First-principles data

| Crystal | Symmetry | Case | Functional | Result |
|---|---|---|---|---|
| tetragonal NiIn2 intermetallic | I4/mcm, No. 140 | - | PBEsol+DMFT | largest long-lived d-shell local moment in the paramagnetic state 0.040 μB; maximum equal-time d-shell moment 0.954 μB; quasiparticle mass enhancement 1.165 |
| AlCV2 MAX phase | P63/mmc, No. 194 | - | PBEsol+DMFT | largest long-lived d-shell local moment in the paramagnetic state 0.149 μB; maximum equal-time d-shell moment 1.791 μB; quasiparticle mass enhancement 1.214 |
| D019 SnTi3 | P63/mmc, No. 194 | - | PBEsol+DMFT | largest long-lived d-shell local moment in the paramagnetic state 0.254 μB; maximum equal-time d-shell moment 1.692 μB; quasiparticle mass enhancement 1.293 |
| tetragonal Ti2Au intermetallic | I4/mmm, No. 139 | - | PBEsol+DMFT | largest long-lived d-shell local moment in the paramagnetic state 0.097 μB; maximum equal-time d-shell moment 1.662 μB; quasiparticle mass enhancement 1.166 |
| orthorhombic hafnium vanadium nickel germanide (HfVNi2Ge2) | Pmm2, No. 25 | superlattice with a 2 + 2 repeat | PBEsol+DMFT | largest long-lived d-shell local moment in the paramagnetic state 0.957 μB; maximum equal-time d-shell moment 2.187 μB; quasiparticle mass enhancement 1.608 |
| hexagonal strontium nickel sulfide (SrNiS3) | P63/mmc, No. 194 | - | PBEsol+DMFT | largest long-lived d-shell local moment in the paramagnetic state 0.047 μB; maximum equal-time d-shell moment 1.099 μB |
| orthorhombic manganese iron germanide (Mn3Fe3Ge2) | Pmmn, No. 59 | superlattice with a 2 + 2 repeat | PBEsol+DMFT | largest long-lived d-shell local moment in the paramagnetic state 2.522 μB; maximum equal-time d-shell moment 2.906 μB |
| rhombohedral Pt2Co3Cu3 intermetallic | R-3m, No. 166 | superlattice with a 2 + 2 repeat | PBEsol+DMFT | largest long-lived d-shell local moment in the paramagnetic state 1.098 μB; maximum equal-time d-shell moment 1.715 μB; quasiparticle mass enhancement 2.578 |
| tetragonal MnAg4ZnAl2 intermetallic | P4/mmm, No. 123 | - | PBEsol+DMFT | largest long-lived d-shell local moment in the paramagnetic state 3.518 μB; maximum equal-time d-shell moment 3.642 μB |
| ZrTiTa2Co2 | Cmmm | 1 + 1 superlattice | PBEsol+DMFT | largest long-lived d-shell local moment in the paramagnetic state 0.149 μB; maximum equal-time d-shell moment 1.618 μB; quasiparticle mass enhancement 1.149 |
| rhombohedral lanthanum copper oxide (LaCuO3) | R-3c, No. 167 | - | PBEsol+DMFT | largest long-lived d-shell local moment in the paramagnetic state 0.107 μB; maximum equal-time d-shell moment 0.942 μB; quasiparticle mass enhancement 1.319 |
| Hf2CoPt | P21/m | - | PBEsol+DMFT | largest long-lived d-shell local moment in the paramagnetic state 0.131 μB; maximum equal-time d-shell moment 1.417 μB; quasiparticle mass enhancement 1.118 |
| rhombohedral BaPd2Ga intermetallic | R-3m, No. 166 | - | PBEsol+DMFT | largest long-lived d-shell local moment in the paramagnetic state 0.014 μB; maximum equal-time d-shell moment 0.599 μB; quasiparticle mass enhancement 1.006 |
| tetragonal Hf2RuRh intermetallic | P4/mmm, No. 123 | superlattice with a 1 + 1 repeat | PBEsol+DMFT | largest long-lived d-shell local moment in the paramagnetic state 0.085 μB; maximum equal-time d-shell moment 1.462 μB; quasiparticle mass enhancement 1.078 |
| orthorhombic sodium zinc iron fluoride (Na2ZnFeF6) | Amm2, No. 38 | superlattice with a 2 + 2 repeat | PBEsol+DMFT | largest long-lived d-shell local moment in the paramagnetic state 3.917 μB; maximum equal-time d-shell moment 3.927 μB |
| tetragonal lanthanum nickel tin nitride (LaNiSnN) | P4/nmm, No. 129 | - | PBEsol+DMFT | largest long-lived d-shell local moment in the paramagnetic state 0.074 μB; maximum equal-time d-shell moment 0.943 μB; quasiparticle mass enhancement 1.209 |